When CaMg2S3 (space group #164) is calculated with LDA, the hole mass (harmonic mean over directions) is 0.497 m_e. We ran PBEsol on Na2InGaSe4 (space group I-42m) (remark: doubtful) and found that its static dielectric constant is 8.5. We ran vdW-DF on Ca2Au2SeTeF2 (space group #99) and found that its mean electron effective mass is 0.21 electron masses. When BaSnS2 (space group Pm) is calculated with MN15-L, the hole mass (harmonic mean over directions) is 0.369 m_e. We ran BEEF-vdW on AgAlO2 (space group #194) and found that its formation energy is -2.02 eV per atom. When Zr4S3SeTe4 (space group P3m1) is calculated with rVV10, the volume is 28.0 Å³ per atom. When AsSeCl (space group #156) (-1.5% biaxial strain in the (0001) plane) is calculated with EV93, the calculated smallest direct gap is 1.598 eV. When MoVC (space group #65) is calculated with PBEsol, the lowest optical phonon at the zone centre (negative if imaginary) is -104.1 cm⁻¹.